With HISS, we obtain for the (11-20) facet of Ta2Nb2CN (P3m1, #156) (4.7 Å film) a computed band gap of 0.00 eV.
With DFT-r2SCAN, we obtain for a neutral palladium-on-copper antisite (next to 3 Cu and 9 Pd) in Pd7Cu4In (P-1, #2) (24-atom cell) a mean outward shift of the defect site's first shell of neighbours of 0.028 Å and a largest shift of a host atom of 0.064 Å.
With BLYP, we obtain for ScTaAu8 (P4/m, #83) a formation energy of -0.25 eV per atom.
Calculations on a substitutional tellurium impurity at the tin site in Sr3Sn2O7 (Cmcm, #63) (1 in 4) with r²SCAN-L yield a computed widest gap near the Fermi level of 1.539 eV and a computed gap between filled and empty levels of 1.539 eV.
Calculations on MgPt5P (P4/mmm) with DFT-HSE06 yield a density of states within about 0.4 eV of the Fermi level of 0.301 states/eV per atom.
With DFT-PBEsol, we obtain for Cs2MnBr6 (Fm-3m, #225) (remark: doubtful) a hole mass (harmonic mean over directions) of 1.221 m_e.
With DFT-r2SCAN, we obtain for a substitutional tin impurity at the antimony site in Sr2Pd4P3Sb (P-4m2, #115) (1 in 4) a density of states within about 0.4 eV of the Fermi level of 0.480 states/eV per atom.
Calculations on the (100) surface of La3B4 (Immm) (4.8 Å film) with DFT-PBEsol yield a surface energy of 1.60 J/m².
With PBEsol+D3(BJ)-ATM, we obtain for a neutral sulfur-on-phosphorus antisite in UPS (P4/nmm, #129) (24-atom cell) a density of states within about 0.4 eV of the Fermi level of 1.589 states/eV per atom, a spin polarisation near the Fermi level of 63.17 %, a net spin moment of the cell of 15.88 μB and a largest spin moment on one atom of 1.713 μB.
With DFT-PBEsol, we obtain for a neutral platinum-site vacancy in CaPt3B (P-31m, #162) (30-atom cell, from the pure elements) a formation energy of 2.42 eV.
With DFT-r2SCAN, we obtain for the (001) surface of LaVO4 (I41/a) (5.9 Å film) an electron affinity of 3.37 eV.
Measurements on CuI (F-43m) find an ionisation energy of 6 eV (photoemission threshold). Calculations on the (110) facet of gamma-CuI (F-43m, #216) (6.3 Å film) with DFT-r2SCAN yield an ionization potential of 5.04 eV.